First-principles data

tetragonal AgAuGa2Se4 (I-4) / r2SCAN meta-GGA (remark: doubtful: the gap is so narrow that the bands may be inverted) / average electron effective mass: 0.04 mₑ
thortveitite-type In2Si2O7, -3% biaxial strain in the (010) plane / HSE06 hybrid DFT / theoretical Eg: 4.83 eV
rhombohedral CaCu2Ga (R-3m), on the lattice of CaCu2Al / OFR2 / theoretical Eg: 0.00 eV
tetragonal SrAu2Ga2 (P4/nmm) / DFT (PBEsol) / bulk modulus B0: 80 GPa
Hf2ZrTiN4 (C2/m), +3% biaxial strain in the (100) plane / DFT (PBEsol) / density of states N(E) averaged over approximately EF ± 0.2 eV: 0.368 states/eV per atom / strain energy: 28.56 meV atom⁻¹ / direction-averaged in-plane stress σip (positive for tension): 13.84 GPa
monoclinic In3GaAl2As6 (Cm), -1.2% biaxial strain in the (001) plane / SevenNet-l3i5 (machine-learned potential) / strain energy: 2.165 meV atom⁻¹ / direction-averaged in-plane stress σip (positive for tension): -1.092 GPa
orthorhombic CrRu3 (Pmmn) / MACE-MPA-0 (machine-learned potential) / arithmetic mean of the Voigt and Reuss shear moduli: 162.2 GPa / E_Hill: 412.0 GPa / Poisson's ratio (Voigt–Reuss–Hill average): 0.270 / polycrystalline P-wave velocity: 6.863 km s⁻¹ / transverse wave speed cT in a polycrystalline solid: 3.854 km s⁻¹ / θD from elastic constants: 536.3 K
rhombohedral Fe2IrB3 (R32) / HSE06 hybrid DFT / lowest optical phonon frequency at Γ (imaginary shown as negative): 252.2 cm^-1